Simulation summary

A C atom (in C9H15Pt; bonded to 3 H and Pt; one of 3 alike) of the adsorbed product of the step Pt(MeCp)Me3 → C9H15Pt* + H* (Pt(MeCp)Me3 dissociates at a C-H bond of the ring's methyl) on Ru(0001), with a quarter layer of O in hcp hollows (2×2) (coverage 0.99 per nm²) was studied in r2SCAN ΔSCF on r2SCAN+rVV10 geometries (remark: not checked against measurements; the product may have lower forms), where its initial-state part of the C 1s shift (relative to C bonded to 3 H and Pt in gaseous Pt(MeCp)Me3, after adding the adsorbate-free surface's work function) equals 1.38 eV.
Within r2SCAN ΔSCF on r2SCAN+rVV10 geometries, a C atom (in C2F3O2; bonded to 3 F and C) of reacted CF3COOH (split into C2F3O2 (on Ti) and H (on N)) on bare TiN(100) (coverage 0.86 per nm²) (remark: not checked against measurements; other products may be lower) is found to have an initial-state term of ΔEB(C 1s) relative to C bonded to 3 F and C in gaseous CF₃COOH (adsorbate-free work function φ added to the surface EB) of -1.19 eV.